DFT results

According to RPBE, a single Ru adatom on Cu(110) under 1.5% of biaxial compression (remark: not checked against measurements) has a surface migration energy by the hopping mechanism, easiest direction of 0.247 eV and a second-lowest directional hopping barrier for surface diffusion of 1.785 eV.